Computed values

| formula | case | functional | remark | segregation energy from a substitutional site in bulk MoSi2 (negative if bound) (most stable site) [eV] |
|---|---|---|---|---|
| C substituting for Si at the coincidence interface of tetragonal MoSi2(110) with TiN(001) | one solute atom per 1.06 nm², matched at 6:12 surface cells, rotated by 1.7°, TiN strained by 2.7% and -3.8% | RPBE | not checked against measurements; an idealized interface, with no sites tried inside the TiN | -2.04 |
| Al on the Mo site at the (114)[1-10] symmetric tilt grain boundary in C11b MoSi<sub>2</sub> | one solute atom per 0.81 nm² | RPBE | not checked against measurements | -1.31 |